gaseous WHCl2, name: dichlorohydridotungsten | ωB97X-D3(BJ) | ZPE 0.224 eV